DFT results

DFT (r2SCAN) gives orthorhombic Ta₄Mn₃Fe [Pmmm] a N(EF) with SOC of 0.48 per eV per atom and an E_coh (SOC) of 5.65 eV atom⁻¹.

DFT (r2SCAN) predicts that MgNiPtGa [I-4m2] has a N(EF) with SOC of 0.29 per eV per atom.

DFT (r2SCAN) gives HfCo4Sn [F-43m] a N(EF) with SOC of 1.04 per eV per atom.

DFT (r2SCAN) predicts that tetragonal ordered Hf₁.₅Ti₀.₅Zn [P4mm] has a N(EF) with SOC of 0.75 per eV per atom and an E_coh (SOC) of 4.46 eV atom⁻¹.

DFT (r2SCAN) predicts that Ta2NbRu [P4/mmm] has a N(EF) with SOC of 0.45 per eV per atom and an E_coh (SOC) of 7.19 eV atom⁻¹.

DFT (r2SCAN) predicts that Y2Rh2Au [P4/mbm] has a N(EF) with SOC of 0.56 per eV per atom.

DFT (r2SCAN) predicts that tetragonal LaY₄Au₅ [P4/mmm] has a N(EF) with SOC of 0.52 per eV per atom.

DFT (r2SCAN) predicts that orthorhombic Ag₂BiO₃ [Pnna] has a N(EF) with SOC of 0.05 per eV per atom.

DFT (r2SCAN) gives monoclinic In₆Ga₅Sn [C2/m] a N(EF) with SOC of 0.41 per eV per atom.

DFT (r2SCAN) predicts that tetragonal Mg₂PdPt₆ [P4₂/mnm] has a N(EF) with SOC of 0.55 per eV per atom.

DFT (r2SCAN) predicts that Ca2Ir2Ga3Al [Cm] has a N(EF) with SOC of 0.47 per eV per atom.

DFT (r2SCAN) gives monoclinic FePd₃Pt₄ [C2/m] a N(EF) with SOC of 0.91 per eV per atom.